First-principles data

According to r2SCAN, Ba₂₀Er₉NbO₃₆ [P3̄, no. 147] has an energy of formation of -3.21 eV/atom.
At the PBE level, BaPbVI₆ [R3, no. 146] shows an energy of formation of -0.96 eV/atom.
At the r2SCAN+rVV10 level, NpPd₂Te [Fm3̄m, no. 225] shows an energy of formation of -0.61 eV/atom.
According to r2SCAN, CsRb₂LuTa₂O₈ [P3̄m1, no. 164] has an energy of formation of -2.90 eV/atom.
According to r2SCAN, Li₃Cr₃V₂S₈ [P3̄m1, no. 164] has an energy of formation of -1.29 eV/atom.
According to r2SCAN, Sr₂ZrReO₆ [C2/m, no. 12] has an energy of formation of -2.95 eV/atom.
At the r2SCAN level, Mn4As2S [I-4m2] shows an energy of formation of -0.60 eV/atom.
At the r2SCAN level, NpPt₂Si₂ [I4/mmm, no. 139] shows an energy of formation of -0.97 eV/atom.